{"formula": "amorphous InGaZnO4 of low density (4.75 g/cm³)", "case": "24 Zn atoms, defect-free, quenched sample 5", "xc": "r2SCAN", "remark": "not checked against measurements; a learned potential made the glass", "standard deviation over atoms of the initial-state Zn 1s shift [eV]": 0.29, "lowest initial-state Zn 1s binding-energy shift (relative to their mean) [eV]": -0.83, "highest initial-state Zn 1s binding-energy shift (relative to their mean) [eV]": 0.53}